Computed values

| crystal | case | method | remark | (+2/0) charge transition level above the VBM of InP [eV] | (0/-1) charge transition level above the VBM of InP [eV] | (-1/-2) charge transition level above the VBM of InP [eV] |
|---|---|---|---|---|---|---|
| In on the P site near the interface of Al$_2$O$_3$ on In-terminated InP(001) | 4.7 Å into the InP from interface 2, the lower cation-terminated (001) face of InP against Al2O3, at a site bonded to 4 In | TASK | one site in one model; the same calculation in HSE06 missed its lab check | 0.30 | 0.90 | 1.39 |